| crystal | symmetry | system | method | remark | result |
|---|---|---|---|---|---|
| Sn$_{3}$Ta$_{2}$Te$_{10}$ | P$\bar{3}$m1, No. 164 | - | r2SCAN+D3(BJ) | - | length of lattice vector a 3.961 Å; cell parameter along the c axis 33.66 Å; mass density 7.242 g cm⁻³; average nearest-neighbor distance 2.884 Å; shortest center-to-vertex distance in the Te coordination polyhedron 2.841 Å; maximum distance from Te to its first-shell neighbors 2.915 Å |
| C$_{3}$H$_{6}$N$_{8}$ | P$\bar{1}$, No. 2 | (001) biaxial strain, ε = +1% | r2SCAN+D3(BJ) | - | length of lattice vector a 6.194 Å; lattice constant b 7.062 Å; cell parameter along the c axis 7.833 Å; mass density 1.780 g cm⁻³; average nearest-neighbor distance 1.165 Å; shortest center-to-vertex distance in the C coordination polyhedron 1.306 Å |
| GaZn$_{2}$AgSe$_{4}$ | Pm, No. 6 | - | DFT (PBEsol) | - | length of lattice vector a 6.687 Å; lattice constant b 3.991 Å; cell parameter along the c axis 7.056 Å; mass density 5.505 g cm⁻³; average nearest-neighbor distance 2.428 Å; cell angle beta (conventional cell) 90.09 ° |
| AlGa$_{6}$BN$_{4}$As$_{4}$ | P1, No. 1 | (001) biaxial strain, ε = -1.5% | DFT (r2SCAN) | - | length of lattice vector a 6.614 Å; lattice constant b 6.674 Å; cell parameter along the c axis 7.082 Å; mass density 5.526 g cm⁻³; average nearest-neighbor distance 1.963 Å; shortest center-to-vertex distance in the Al coordination polyhedron 1.851 Å |
| TcMgF$_{6}$ | R$\bar{3}$, No. 148 | - | DFT (r2SCAN) | doubtful: two programs disagree under PBEsol | length of lattice vector a 5.093 Å |
| ZnNi$_{2}$Sc$_{2}$ | Immm, No. 71 | at 2 gigapascals | DFT (r2SCAN) | - | length of lattice vector a 4.060 Å; lattice constant b 5.123 Å; cell parameter along the c axis 7.421 Å; mass density 5.867 g cm⁻³; average nearest-neighbor distance 2.467 Å; shortest center-to-vertex distance in the Ni coordination polyhedron 2.337 Å |
| Ta3Nb7 | C2/m | +1% biaxial strain in the (010) plane | DFT (r2SCAN) | - | length of lattice vector a 13.77 Å; lattice constant b 4.610 Å; cell parameter along the c axis 5.779 Å; mass density 10.92 g cm⁻³; average nearest-neighbor distance 2.835 Å; shortest center-to-vertex distance in the Ta coordination polyhedron 2.826 Å |
| La2Ir3GaSi4 | P-4m2 | - | DFT (r2SCAN) | - | length of lattice vector a 4.238 Å; cell parameter along the c axis 10.02 Å; mass density 9.562 g cm⁻³; average nearest-neighbor distance 2.599 Å; shortest center-to-vertex distance in the La coordination polyhedron 3.209 Å; maximum distance from La to its first-shell neighbors 3.316 Å |